{"compound": "CsKOsO4", "space_group": "I-4, #82", "method": "DFT-r2SCAN", "mean electron mass [electron masses]": 3.61}
{"compound": "Y2TiMoO8", "space_group": "I-4, #82", "method": "r2SCAN-L", "mean electron mass [electron masses]": 3.10}